SnPt2Si (Pmn2_1, No. 31), +1% biaxial strain in the (001) plane by r2SCAN -> unit-cell edge length a 3.637 Å, b-axis lattice constant 6.352 Å, c lattice constant 6.049 Å, ρ 12.76 g/cm3, average nearest-neighbor distance 2.535 Å, shortest Pt nearest-neighbour distance 2.451 Å
In4YN5 (R-3m, No. 166) by PBE -> volume 13.6 A^3/atom
ZnAg2GeS4 (I-4, No. 82), +1.5% biaxial strain in the (001) plane by GLLB-SC -> calculated band gap 2.02 eV [lab value: unstrained ZnAg2GeS4 (tetragonal, I-42m): band gap = 2.5 eV]
elpasolite YNaCs2F6 (Fm-3m, No. 225) by PET-MAD-S 1.6 (machine-learned potential) -> minimum optical phonon frequency ω_min at the Γ point (imaginary modes negative) 79.39 1/cm
MgNaP (P6_3mc, No. 186) by PBE+D3(BJ) (remark: doubtful: it includes the strain energy of another functional's geometry) -> formation energy per atom -0.46 eV atom⁻¹
MgCd2SeTe2 (P3m1), -1.6% uniaxial strain along [1-100] by PBEsol (remark: doubtful) -> low-frequency dielectric constant 10.3
GeBi2Sb2Se7 (P3m1), +1% biaxial strain in the (0001) plane, other dimensions held by HSE06@PBE (remark: doubtful: the step to a band edge, which was taken from another method's bands, may not hold here) -> calculated direct gap Eg,dir 0.358 eV
Zr3Y (Pm-3m, No. 221) by revPBE -> average vF 3.372 10⁵ m/s